Task: estimate the SevenNet-l3i5 (machine-learned potential) result for Zn at the Ga position (site 1 of 3) in ordered Ga0.5Al0.5As0.5Sb0.5 (Cm) (1 in every 9 substituted).
Answer: substitution energy -0.1 eV